Computed values

ZnInGaO4 (space group R3m), Gd on Ga's site, ordered model, neutral, 1e20 defects/cm³ / r2SCAN + T-matrix and Boltzmann transport (remark: this method missed its lab check; the real, disordered material conducts heat much less well) / mean phonon-defect scattering rate (0.5 THz): 0.017 ns⁻¹ / mean phonon-defect scattering rate (1 THz): 0.38 ns⁻¹ / mean phonon-defect scattering rate (1.5 THz): 3.8 ns⁻¹ / mean phonon-defect scattering rate (2 THz): 43 ns⁻¹ / mean phonon-defect scattering rate (3 THz): 61 ns⁻¹ / mean phonon-defect scattering rate (4 THz): 31 ns⁻¹